First-principles data

formula; case; theory; Mg-N bond length of the newly formed bond in the product [Å]; C-In bond length of the newly formed bond in the product [Å]
clean InN (11-20); "reaction Mg(C5H5)2(g) → MgC5H5* + C5H5* (dissociative adsorption; MgC5H5 goes to the N atom and C5H5 to the In atom) at two top atoms that face each other across a trough (bare In and bare N), 1.40 nm² surface cell"; r2SCAN+rVV10; 2.42; 2.40